GGA-PBEsol gives FrLuTe2 in P63/mmc a θ_D from the mean sound velocity of 155.0 K.

PET-OMat-S+D3(BJ) (machine-learned potential) gives AlAsO4 in Cmmm a θ_D from the mean sound velocity of 839.3 K.

GGA-PBEsol gives Br6Li3Lu in R3, no. 146 a θ_D from the mean sound velocity of 186.7 K.

GGA-PBEsol predicts that Ag2SiTe4Zn in I-4, no. 82 has a θ_D from the mean sound velocity of 190.9 K.

GGA-PBEsol gives PdTiZn2 in Pmmn, no. 59 a θ_D from the mean sound velocity of 355.0 K.

GGA-PBEsol predicts that Ta2WSi6 in C222 has a θ_D from the mean sound velocity of 552.1 K.

GGA-PBEsol gives AgPt2Si in C2/m a θ_D from the mean sound velocity of 217.2 K.

rev-vdW-DF2 gives LiCNS in R3m a θ_D from the mean sound velocity of 233.4 K.

r2SCAN meta-GGA predicts that CrRu4V3 in Im-3m, no. 229 (remark: doubtful) has a θ_D from the mean sound velocity of 484.8 K.

r2SCAN meta-GGA gives Ge2HfO8Ti in Cmmm, no. 65 a θ_D from the mean sound velocity of 671.6 K.

GGA-PBEsol gives Ca3SSe2 in P-3m1, no. 164 a θ_D from the mean sound velocity of 367.6 K.

rev-vdW-DF2 predicts that AuCuRb2Se2 in C2/m, no. 12 has a θ_D from the mean sound velocity of 111.2 K.

GGA-PBEsol gives Cs2AgBr in R3m a θ_D from the mean sound velocity of 88.28 K.

GGA-PBEsol gives Ba3LaO4 in C2/m, no. 12 a θ_D from the mean sound velocity of 318.6 K.

GGA-PBEsol predicts that Ag4AlTi in Cmmm, no. 65 has a θ_D from the mean sound velocity of 247.6 K.

GGA-PBEsol gives SnPb5S2Se4 in C2/m a θ_D from the mean sound velocity of 218.8 K.